Calculated properties

Crystal, Symmetry, System, Functional, "Nearest-neighbour distance of Cu in the bulk, charge state -2 [Å]", Löwdin atomic charge on Cu in the bulk (q = -2) [e], "Hirshfeld μ(Cu), bulk site, charge state -2 [μB]"
Ge, #227, "Cu replacing Ge at a full screw dislocation, Burgers vector 1/2⟨110⟩, line along ⟨110⟩, core structure: glide set, reconstructed with a double period, one defect per 16.1 Å of line", r2SCAN, 2.30, 0.80, 0.14